First-principles data

Calculations on Pb2SbVO6 [#38] with LDA yield a magnetic moment per atom of 0.1 Bohr magnetons per atom.
Calculations on Na2MnGeS4 [#121] (-1.2% isotropic strain within the (110) plane) with PBEsol yield a magnetic moment per atom of 0.0 Bohr magnetons per atom.